Calculated properties

* cubic Nb6InSn (Pm-3): WC density of states within about 0.2 eV of the Fermi level 1.539 states/eV per atom
* rhombohedral ordered Sn2.5Si1.5Pb (R3m), fixed Sn5Ge2Si3 cell: DFT-PBEsol density of states within about 0.2 eV of the Fermi level 0.228 states/eV per atom
* cubic Sn3InN (Pm-3m): DFT (LDA) density of states within about 0.2 eV of the Fermi level 0.489 states/eV per atom
* rock-salt ZnTe: DFT-r2SCAN density of states within about 0.2 eV of the Fermi level 0.465 states/eV per atom, mean Fermi velocity 6.199 10⁵ m/s, energy relative to the zinc blende structure 341.3 meV/atom
* AuGaSn (F-43m): DFT-HSE06 density of states within about 0.2 eV of the Fermi level 0.287 states/eV per atom, mean Fermi velocity 12.50 10⁵ m/s
* tetragonal ZrVW2 (P4/mmm), fixed NbVW2 cell: DFT (LDA) density of states within about 0.2 eV of the Fermi level 1.059 states/eV per atom, mean Fermi velocity 4.852 10⁵ m/s
* trigonal ordered Ti0.5Zr0.5S0.5Se1.5 (P3m1), fixed TiMoSSe3 cell: r²SCAN+D3(BJ) density of states within about 0.2 eV of the Fermi level 0.199 states/eV per atom
* tetragonal BaCuSnGe2 (I4mm): WC density of states within about 0.2 eV of the Fermi level 0.279 states/eV per atom
* tetragonal Zr4RuPd (P4/mmm): DFT-HSE06 density of states within about 0.2 eV of the Fermi level 0.642 states/eV per atom
* orthorhombic ScNiCu (Imma): DFT (LDA) density of states within about 0.2 eV of the Fermi level 0.613 states/eV per atom
* cubic HfNiCuIn (F-43m): optB86b-vdW density of states within about 0.2 eV of the Fermi level 0.427 states/eV per atom, mean Fermi velocity 4.421 10⁵ m/s
* orthorhombic Y2RuPdZn (Imm2), fixed Y2RuNiZn cell: DFT-r2SCAN density of states within about 0.2 eV of the Fermi level 0.527 states/eV per atom